* 4H-SiC (#186), substitutional rhodium on the silicon site, 4H, hex. Si site, net charge +1, 1E+20 defects/cc, excl. free-carrier scattering: r2SCAN + T-matrix and Boltzmann transport (remark: this method missed its lab check on dopants that give free carriers; the defect's scattering is probably a little low) average rate of phonon scattering by defects at 2 THz 0.87 ns⁻¹, average rate of phonon scattering by defects at 3 THz 9.5 ns⁻¹, average rate of phonon scattering by defects at 4 THz 200 ns⁻¹, average rate of phonon scattering by defects at 6 THz 110 ns⁻¹, average rate of phonon scattering by defects at 8 THz 63 ns⁻¹, average rate of phonon scattering by defects at 12 THz 82 ns⁻¹
* β-Si3N4, aluminum interstitial defect, 1×10²⁰ cm⁻³ of defects in the +3 charge state, neglecting phonon-carrier scattering: r2SCAN + T-matrix and Boltzmann transport (remark: this method missed its lab check on dopants that give free carriers; the defect's scattering is probably a little low; this method makes the pure crystal's conductivity far too high) average rate of phonon scattering by defects at 2 THz 0.52 ns⁻¹, average rate of phonon scattering by defects at 3 THz 5.9 ns⁻¹, average rate of phonon scattering by defects at 4 THz 130 ns⁻¹, average rate of phonon scattering by defects at 6 THz 77 ns⁻¹, average rate of phonon scattering by defects at 8 THz 93 ns⁻¹, average rate of phonon scattering by defects at 12 THz 65 ns⁻¹